Calculated properties

Formula; Space group; System; Functional; Result
CoZnO3; R-3; -; LDA; magnetic moment per atom 0.20 Bohr magnetons per atom
ScTiO3; No. 221; at 4 gigapascals; PBE; calculated VBM–CBM gap 0.00 eV